Calculated properties

r²SCAN run on full-Heusler LuPd2Sn finished: formation energy = -0.89 eV per atom
r2SCAN+D4 run on SeOCl2 [Pnma] finished: formation energy = -0.58 eV per atom
r²SCAN run on Li2Mg2In [No. 127] finished: formation energy = -0.10 eV per atom
r²SCAN run on K2Na4S3 [No. 139] finished: formation energy = -1.28 eV per atom
r²SCAN run on BaAl2 [No. 191] finished: formation energy = -0.26 eV per atom
r2SCAN+rVV10 run on BaCd [No. 221] finished: formation energy = -0.34 eV per atom
r2SCAN+rVV10 run on BaPdSb [No. 187] finished: formation energy = -1.02 eV per atom
r2SCAN+rVV10 run on LiMnAs [No. 129] finished: formation energy = -0.70 eV per atom
PBE run on CaCdN [No. 129] finished: formation energy = -0.41 eV per atom
r²SCAN run on TiOF2 [C2/m] finished: formation energy = -3.50 eV per atom
r2SCAN+rVV10 run on HfSn2S6 [No. 162] finished: formation energy = -0.88 eV per atom
r2SCAN+rVV10 run on PbF2 [Fm-3m] finished: formation energy = -2.58 eV per atom; vs measured: formation enthalpy -676.13 kJ/mol (beta)